Calculated properties

| Formula | Space group | Functional | Result |
|---|---|---|---|
| trigonal YZrIrO<sub>6</sub> | P-31c, trigonal | r²SCAN | Bader volume averaged over Y sites 12.8 Å^3; Bader volume averaged over Zr sites 10.1 Å^3; Bader volume averaged over Ir sites 11.3 Å^3; Bader volume averaged over O sites 13.9 Å^3 |
| monoclinic C<sub>18</sub>H<sub>14</sub>F<sub>4</sub>I<sub>2</sub>N<sub>4</sub> | C2/m, monoclinic | r2SCAN+rVV10 | Bader volume averaged over C sites 9.0 Å^3; Bader volume averaged over H sites 6.2 Å^3; Bader volume averaged over N sites 15.3 Å^3; Bader volume averaged over I sites 39.1 Å^3; Bader volume averaged over F sites 15.0 Å^3 |
| triclinic C<sub>26</sub>H<sub>14</sub>Cl<sub>2</sub>N<sub>2</sub>O<sub>4</sub> | P-1, triclinic | r2SCAN+rVV10 | Bader volume averaged over C sites 10.0 Å^3; Bader volume averaged over H sites 5.7 Å^3; Bader volume averaged over O sites 17.8 Å^3; Bader volume averaged over N sites 13.5 Å^3; Bader volume averaged over Cl sites 26.4 Å^3 |
| K3NaOs2O9 | P63/mmc | r²SCAN | Bader volume averaged over K sites 19.0 Å^3; Bader volume averaged over Na sites 7.5 Å^3; Bader volume averaged over Os sites 9.6 Å^3; Bader volume averaged over O sites 15.2 Å^3 |